DFT results

We ran r²SCAN+rVV10 on monoclinic BaO$_{4}$Sb$_{2}$ (C2/m) and found that its crystallographic density D$_{x}$ is 5.10 g/cm3, its decomposition energy (negative if stable) is 6 meV atom⁻¹ and its E$_{coh}$ per atom is 4.73 eV/atom.
We ran r²SCAN+rVV10 on orthorhombic Nb$_{2}$PdSn (Immm) and found that its crystallographic density D$_{x}$ is 9.76 g/cm3, its decomposition energy (negative if stable) is 12 meV atom⁻¹, its E$_{coh}$ per atom is 5.71 eV/atom and its electronic density of states at the Fermi level N(E$_{F}$) is 0.72 per eV per atom.
In experiments on Ga (Cmce), the cohesive energy is 277 kJ/mol (atomisation enthalpy). In experiments on Ga (orthorhombic, Cmce), the density is 5.907 g/cm³ (293 K). We ran r²SCAN+rVV10 on Ga-I (nonmagnetic calculation) and found that its crystallographic density D$_{x}$ is 6.12 g/cm3, its E$_{coh}$ per atom is 3.03 eV/atom and its electronic density of states at the Fermi level N(E$_{F}$) is 0.154 per eV per atom.
When tetragonal BeCu$_{2}$SiTe$_{4}$ (I$\bar{4}$2m) is calculated with r²SCAN+rVV10, the crystallographic density D$_{x}$ is 5.64 g/cm3, the decomposition energy (negative if stable) is 33 meV atom⁻¹ and the E$_{coh}$ per atom is 3.52 eV/atom.
We ran r²SCAN on orthorhombic B$_{2}$C$_{6}$Ca (Cccm) (nonmagnetic calculation) and found that its crystallographic density D$_{x}$ is 2.15 g/cm3, its E$_{coh}$ per atom is 6.90 eV/atom and its electronic density of states at the Fermi level N(E$_{F}$) is 0.003 per eV per atom.
We ran r²SCAN on tetragonal SbScZr$_{2}$ (I$\bar{4}$) and found that its crystallographic density D$_{x}$ is 6.22 g/cm3, its decomposition energy (negative if stable) is 22 meV atom⁻¹, its E$_{coh}$ per atom is 5.08 eV/atom and its electronic density of states at the Fermi level N(E$_{F}$) is 0.85 per eV per atom.
In experiments on Eu2SiO4 (monoclinic, P21/c), the density is 6.67 g/cm³ (single crystal, 293 K). We ran r²SCAN on Eu2SiO4 (Pnma) and found that its crystallographic density D$_{x}$ is 6.84 g/cm3, its decomposition energy (negative if stable) is 10 meV atom⁻¹ and its E$_{coh}$ per atom is 6.13 eV/atom.
When Ca$_8$Y$_7$Bi$_8$AlSe$_{32}$ (Cm, no. 8) is calculated with r²SCAN, the crystallographic density D$_{x}$ is 5.33 g/cm3, the decomposition energy (negative if stable) is 43 meV atom⁻¹ and the E$_{coh}$ per atom is 4.16 eV/atom.
When Mn3Ga2Al2 (P4/mmm) is calculated with r²SCAN, the crystallographic density D$_{x}$ is 5.83 g/cm3, the decomposition energy (negative if stable) is 13 meV atom⁻¹, the E$_{coh}$ per atom is 3.47 eV/atom and the electronic density of states at the Fermi level N(E$_{F}$) is 0.40 per eV per atom.
When orthorhombic Cl$_{5}$CuK$_{2}$ (Pnma) is calculated with r²SCAN+rVV10, the crystallographic density D$_{x}$ is 2.72 g/cm3, the decomposition energy (negative if stable) is 26 meV atom⁻¹ and the E$_{coh}$ per atom is 3.04 eV/atom.
In the lab, BiLi (P4/mmm) shows a density of 7.43 g/cm³ (tetragonal, X-ray). When alpha-BiLi is calculated with r²SCAN, the crystallographic density D$_{x}$ is 7.50 g/cm3, the decomposition energy (negative if stable) is 17 meV atom⁻¹, the E$_{coh}$ per atom is 2.33 eV/atom and the electronic density of states at the Fermi level N(E$_{F}$) is 0.31 per eV per atom.
When monoclinic Ga$_{2}$O$_{7}$Si$_{2}$ (P2$_{1}$/c) is calculated with r²SCAN, the crystallographic density D$_{x}$ is 4.24 g/cm3, the decomposition energy (negative if stable) is 32 meV atom⁻¹ and the E$_{coh}$ per atom is 5.74 eV/atom.
Experimentally, O4SrW (I41/a) has a density of 6.354 g/cm³ (scheelite). We ran GGA-PBEsol on scheelite O$_{4}$SrW and found that its crystallographic density D$_{x}$ is 6.44 g/cm3 and its decomposition energy (negative if stable) is -93 meV atom⁻¹.
We ran r²SCAN+U on monoclinic CaO$_{8}$V$_{3}$ (C2/m) and found that its crystallographic density D$_{x}$ is 3.34 g/cm3 and its decomposition energy (negative if stable) is 18 meV atom⁻¹.
When SnInAg$_2$Nd$_2$ (P3m1, #156) is calculated with r²SCAN+rVV10, the crystallographic density D$_{x}$ is 8.12 g/cm3, the decomposition energy (negative if stable) is 28 meV atom⁻¹ and the electronic density of states at the Fermi level N(E$_{F}$) is 0.71 per eV per atom.
Experimentally, Se2Ti (P-3m1) has a cohesive energy of 4.49 eV per atom (heats of formation). Experimentally, Se2Ti (hexagonal, P-3m1) has a density of 5.26 g/cm³. When rhombohedral Se$_{2}$Ti (R$\bar{3}$m) (nonmagnetic calculation) is calculated with r²SCAN+rVV10, the crystallographic density D$_{x}$ is 5.01 g/cm3, the E$_{coh}$ per atom is 4.73 eV/atom and the electronic density of states at the Fermi level N(E$_{F}$) is 0.182 per eV per atom.
When triclinic BaFSbSe$_{2}$ (P$\bar{1}$) is calculated with r²SCAN+rVV10, the crystallographic density D$_{x}$ is 5.35 g/cm3, the decomposition energy (negative if stable) is -14 meV atom⁻¹ and the E$_{coh}$ per atom is 4.20 eV/atom.
We ran r²SCAN on CSnV$_{2}$ MAX phase and found that its crystallographic density D$_{x}$ is 7.14 g/cm3, its decomposition energy (negative if stable) is 39 meV atom⁻¹, its E$_{coh}$ per atom is 5.42 eV/atom and its electronic density of states at the Fermi level N(E$_{F}$) is 0.62 per eV per atom.
Experimentally, MgO5Ti2 (Cmcm) has a density of 3.66 g/cm³. We ran r²SCAN on karrooite (MgO$_{5}$Ti$_{2}$) (Cmcm) and found that its crystallographic density D$_{x}$ is 3.67 g/cm3, its decomposition energy (negative if stable) is -2 meV atom⁻¹ and its E$_{coh}$ per atom is 6.43 eV/atom.
When Bi2Te3 (R-3m) is measured, the density is 7.5 g/cm³ (solid at its melting point) and the cohesive energy is 2.34 eV per atom (heats of formation). When rhombohedral Bi2Te3 (R-3m) is calculated with r²SCAN+rVV10, the crystallographic density D$_{x}$ is 7.55 g/cm3, the decomposition energy (negative if stable) is -64 meV atom⁻¹ and the E$_{coh}$ per atom is 2.77 eV/atom.
When rhombohedral Ni$_{4}$O$_{8}$Sr (R$\bar{3}$m) is calculated with r²SCAN, the crystallographic density D$_{x}$ is 4.52 g/cm3, the decomposition energy (negative if stable) is -12 meV atom⁻¹ and the E$_{coh}$ per atom is 4.70 eV/atom.
When ZrTaOs (P4/nmm) is calculated with r²SCAN, the crystallographic density D$_{x}$ is 14.30 g/cm3, the decomposition energy (negative if stable) is 72 meV atom⁻¹, the E$_{coh}$ per atom is 7.65 eV/atom and the electronic density of states at the Fermi level N(E$_{F}$) is 0.40 per eV per atom.
We ran r²SCAN on monoclinic C$_{36}$Hf$_{6}$OZr$_{30}$ (Pm) (nonmagnetic calculation) and found that its crystallographic density D$_{x}$ is 7.50 g/cm3, its E$_{coh}$ per atom is 7.67 eV/atom and its electronic density of states at the Fermi level N(E$_{F}$) is 0.161 per eV per atom.
We ran r²SCAN+U+rVV10 on monoclinic MnO$_{6}$Sm$_{2}$Ti (P2$_{1}$/c) and found that its crystallographic density D$_{x}$ is 6.88 g/cm3 and its decomposition energy (negative if stable) is -27 meV atom⁻¹.
When orthorhombic Ga$_{2}$Ho$_{6}$Tl (Immm) is calculated with r²SCAN, the crystallographic density D$_{x}$ is 9.19 g/cm3, the decomposition energy (negative if stable) is 10 meV atom⁻¹ and the electronic density of states at the Fermi level N(E$_{F}$) is 0.53 per eV per atom.
When La2Y2O (P4/mmm) is calculated with r²SCAN, the crystallographic density D$_{x}$ is 5.97 g/cm3, the decomposition energy (negative if stable) is 139 meV atom⁻¹, the E$_{coh}$ per atom is 4.94 eV/atom and the electronic density of states at the Fermi level N(E$_{F}$) is 1.16 per eV per atom.
We ran r²SCAN+rVV10 on rhombohedral AsCaKO$_{4}$ (R$\bar{3}$) and found that its crystallographic density D$_{x}$ is 2.98 g/cm3, its decomposition energy (negative if stable) is 30 meV atom⁻¹ and its E$_{coh}$ per atom is 4.81 eV/atom.
When L12 GaPt$_{3}$ is calculated with r²SCAN, the crystallographic density D$_{x}$ is 18.23 g/cm3, the decomposition energy (negative if stable) is 21 meV atom⁻¹, the E$_{coh}$ per atom is 5.43 eV/atom and the electronic density of states at the Fermi level N(E$_{F}$) is 0.68 per eV per atom.
We ran r²SCAN+rVV10 on tetragonal O$_{4}$SnTi (P$\bar{4}$2$_{1}$m) and found that its crystallographic density D$_{x}$ is 5.70 g/cm3, its decomposition energy (negative if stable) is 41 meV atom⁻¹ and its E$_{coh}$ per atom is 5.89 eV/atom.
We ran r²SCAN on cubic CHf$_{3}$In (Pm$\bar{3}$m) and found that its crystallographic density D$_{x}$ is 12.07 g/cm3, its E$_{coh}$ per atom is 6.36 eV/atom and its electronic density of states at the Fermi level N(E$_{F}$) is 0.409 per eV per atom.
When tetragonal Br$_{4}$Cl$_{2}$K$_{2}$Tc (I4/mmm) is calculated with r²SCAN+rVV10, the crystallographic density D$_{x}$ is 3.64 g/cm3, the decomposition energy (negative if stable) is 7 meV atom⁻¹ and the E$_{coh}$ per atom is 3.31 eV/atom.
We ran r²SCAN+rVV10 on orthorhombic BaO$_{4}$Sm$_{2}$ (Pnma) and found that its crystallographic density D$_{x}$ is 7.25 g/cm3 and its decomposition energy (negative if stable) is -39 meV atom⁻¹.